Calculated properties

zincblende AlP [No. 216], (110) surface plane, 11.7-Å-thick slab
functional: HSE06@PBE
conduction band minimum below the vacuum level: 4.18 eV

chalcopyrite CuGaS$_{2}$ [No. 122], (110) surface plane, 7.6-Å-thick slab
functional: HSEsol
conduction band minimum below the vacuum level: 3.73 eV